Simulation summary

CeNi(PO₄)₂ [P3̄m1]
functional: r2SCAN+U
magnetic moment: 0.0 μB/atom

CsAgCo₂Br₆ [C2/c]
functional: r2SCAN+U+rVV10
magnetic moment: 0.0 μB/atom

MgPa₂S₅ [Pbam]
functional: r²SCAN
magnetic moment: 0.0 μB/atom

MgTi [Pmmn]
functional: r²SCAN
magnetic moment: 0.0 μB/atom